DFT results

- NiLa4N4 [I4/mmm, tetragonal], element: Ni: r²SCAN mean screening shift of Ni 2p3/2 -0.04 eV